α-cristobalite SiO2(101) slab bearing 4.9 single silanols (≡Si-OH) per square nanometer of surface, band of the Si-O stretch of OH bonded to Hf and Si (mixed with the torsion of OH bonded to Si; 2 modes per cell) at the reacting site after the step O-HfCl3* + H2O → O-HfCl2(OH)* + HCl (earlier: HfCl4 binds at O-H and loses Cl as HCl), 1.6 nm² surface cell by r²SCAN+rVV10 (remark: such values missed their lab check in r2SCAN+rVV10; the product may have lower forms) => ω_harm (intensity-weighted mean) 821 cm⁻¹